Simulation summary

## alpha-Al2O3 [R-3c, no. 167], defect pair of aluminum-site calcium and aluminum-site calcium, charge -1, spin 1/2, about C1 symmetry, nucleus: O with 2 Al at 1.85 to 1.92 Å and 2 Ca at 2.12 to 2.22 Å, with the most spin
HSE results
p-projected spin magnetization within the atom's PAW sphere: 0.430 electrons

## V_O with 2 N substituting for 2 adjacent O, near the amorphous HfO2/amorphous SiO2 interface, 0.3 Å from interface 1 on the amorphous HfO2 side
HSE results
remark: one site in one model; a metastable level; includes a wider rearrangement of the stack; this method missed its lab check
(+1/0) charge transition level above the a-HfO2 VBM: 1.30 eV
(0/-1) charge transition level above the a-HfO2 VBM: 5.29 eV
(-1/-2) charge transition level above the a-HfO2 VBM: 4.07 eV

## amorphous Si3N4 with 4.3 F and 4.3 NH per nm², surface N atom (bonded to H and 2 Si, and to Al of the adsorbate; 0.8 Å below the adsorbate-free surface's top heavy atom) beside intact adsorbed AlMe3, coverage 0.86 per nm²
r2SCAN ΔSCF on r2SCAN+rVV10 geometries results
remark: its lab check passed, but had no case like this; one small patch, and a learned potential made the glass; the surface is metastable, as it has a lower form
N 1s binding energy (referenced to the vacuum level of the adsorbate-free surface, calibrated to one measured line): 403.46 eV
ΔBE(N 1s) vs. the substrate peak: 0.65 eV
initial-state term of ΔEB(N 1s) relative to the substrate line: 0.40 eV
core-hole screening contribution to the N 1s BE shift relative to the substrate signal: 0.25 eV

## In vacancy close to the interface between HfO2 and the In-terminated InAs(001) surface, 3.5 Å into the InAs from interface 2, the lower cation-terminated (001) face of InAs against HfO2, at a site bonded to 4 As, Fermi level at the VBM of InAs, against tetragonal In
HSE results
remark: one site in one model; a hybrid's energy for a metal is a doubtful reference; not checked against measurements
E^f (q = 0): 2.96 eV
E^f (q = -2): 4.11 eV